DFT results

1. gas-phase protolysis Rh(acac)(cod) + HCl → Rh(cod)Cl + Hacac, Hacac: acetylacetone (enol), acac: acetylacetonate, cod: 1,5-cyclooctadiene: ωB97X-D3(BJ) reacting Rh-O bond length in reactant 1 2.05 Å, Rh–O Mayer bond order in the first reactant (reacting bond) 0.70, Hirshfeld charge of Rh in the first reactant 0.34 e, H–Cl bond length (reacting bond, second reactant) 1.28 Å, MBO of the reacting H–Cl bond in reactant 2 0.99